Computed values

AgZnHgGaS2Se2 in Cm / DFT (r2SCAN) / cell volume per atom 24 A^3/atom